Computed values

At the PBE+D3(BJ) level, Mo1 S2 Se2 W1 in #187 shows a hole mass (harmonic mean over directions) of 0.753 m_e, a shear modulus (Hill average) of 46.13 GPa, a Young's modulus (Hill average) of 110.5 GPa, an elastic constant C11 of 218.3 GPa and an elastic constant C12 of 45.47 GPa.

According to PBEsol, the lithium osmium calcium oxide LiOsCa2O6 in #225 (3 GPa) has a density of states within about 0.2 eV of the Fermi level of 0.405 states/eV per atom.

At the PBE level, Cs6OI4 in R-3c shows a bulk modulus of 8 GPa.

According to r2SCAN, the manganese rhodium nitride Mn3RhN in #221 has a volume of 10.3 Å³/atom.

At the PBEsol level, Hf1 O8 Si2 Ti1 in #47 (biaxially strained by -4.5% in the (010) plane, cell otherwise fixed) shows a mean electron effective mass of 0.70 m_e.

At the MACE-MPA-0+D3(BJ) (machine-learned potential) level, the calcium aluminum hafnium oxide CaAl2HfO6 in #155 (remark: without LO-TO splitting) shows a highest zone-center phonon frequency of 801 cm-1.

According to PBE+D3(BJ), the vanadium tin selenide VSnSe4 in #164 ([11-20] axis strained by +1.5%, remaining dimensions unchanged) has a density of states within about 0.2 eV of the Fermi level of 0.455 states/eV per atom, a spin polarisation near the Fermi level of 70.43 %, a largest spin moment on one atom of 1.276 μB, an energy relative to the unstrained cell of 1.473 meV/atom and a uniaxial stress, positive in tension of 1.329 GPa.

According to LDA, the cadmium tin oxide CdSnO3 in #8 (remark: doubtful: the gap is so narrow that the bands may be inverted) has a hole mass (harmonic mean over directions) of 1.638 m_e.